crystal	symmetry	case	functional	remark	γ_surf [J m⁻²]
Nb2WMo2(100) slab	No. 12	13.0-Å-thick slab	revPBE	doubtful: it includes the strain energy of another functional's geometry	2.7